Calculated properties

We ran rev-vdW-DF2 on CH₃O/ε-TaN(10-11) (N-terminated surface) and found that its closest O(ads)–Ta(surf) contact is 2.08 Å, its carbon–hydrogen bond length in the adsorbate is 1.10 Å and its carbon–oxygen bond length in the adsorbate is 1.44 Å.